Calculated properties

[PBEsol] tetragonal NiCu₃ (I4/mmm), (100) face, 3.6 Å slab: DOS within ~0.2 eV of EF = 0.822 states/eV per atom